{"formula": "spinel ZnGa2O4", "sg": "Fd-3m, no. 227", "xc": "HSE06 hybrid DFT", "calculated energy band gap [eV]": 4.34}
{"formula": "chalcopyrite CuInS2", "sg": "I-42d, no. 122", "xc": "MGGAC", "calculated energy band gap [eV]": 0.67, "observed": "band gap = 1.55 eV (bulk)"}